Calculated properties

orthorhombic Zr2Se (100) deposited on B2 TiRe (111) was studied in r2SCAN+rVV10, where its work of separation equals 3.07 J/m², its shortest distance across equals 2.45 Å and its contact potential equals -0.45 eV.

phosphorus occupying Ge or Si lattice sites at the interface of Si0.5Ge0.5 on (001)-oriented silicon (areal density 1.69 × 10¹⁴ cm⁻²) was studied in r2SCAN (remark: the alloy is an ordered stand-in), where its energy relative to the main interface site (in place of Si, in the interior of Si) equals 0.00 eV, its energy relative to the main interface site (in place of Si, in the sixth atomic layer of Si) equals 0.00 eV, its energy relative to the main interface site (in place of Si, in the third atomic layer of Si) equals 0.00 eV, its energy relative to the main interface site (in place of Si, in the second atomic layer of Si) equals 0.02 eV, its energy relative to the main interface site (in place of Si, in the first atomic layer of Si) equals 0.06 eV and its energy relative to the main interface site (in place of Ge, in the first atomic layer of Si0.5Ge0.5) equals 0.07 eV.

L10 MnPt (110) deposited on cubic MnSe (100) was studied in r2SCAN+rVV10 (remark: this method failed a lab check: work of separation), where its work of separation equals 1.76 J/m².

Within r2SCAN, BaSi on top of Si (111), with segregated La is found to have an interface energy of 0.02 J/m².